Simulation summary

[transition-state theory on r2SCAN+rVV10] pristine Ru(0001), reaction [C8H20NSi]* + Ru(EtCp)2 → EtCp* + [C8H20NSi]Ru(EtCp)* (Ru(EtCp)2 = bis(ethylcyclopentadienyl)ruthenium) at a full inhibitor layer of (tert-butyl)(dimethylamino)dimethylsilane (bound by SiMe2(tBu)(NMe2) → SiC8H20N* + ½ H2; 1.9 per nm²), 1.57 nm² cell, gas at 10 Pa (remark: not checked against measurements; from a constrained structure, not a true saddle; with estimated vibrations): log10 of the prefactor of the reaction from the adsorbed state in s⁻¹ (250 °C) = 12.8, log10 of the rate constant of the reaction from the adsorbed state in s⁻¹ (250 °C) = -41.9
[transition-state theory on r2SCAN+rVV10] bare Cu(111), reaction [C5H4N]* + HfCp2Me2 → Me* + [C5H4N]Hf(C5H5)2Me* (HfCp2Me2 = bis(cyclopentadienyl)dimethylhafnium) at a full inhibitor layer of pyridine (bound by pyridine → C5H4N* + ½ H2; 4.7 per nm²), 1.48 nm² cell, gas at 10 Pa (remark: not checked against measurements; from a constrained structure, not a true saddle; with estimated vibrations): log10 of the prefactor of the reaction from the adsorbed state in s⁻¹ (250 °C) = 12.0, log10 of the rate constant of the reaction from the adsorbed state in s⁻¹ (250 °C) = -37.6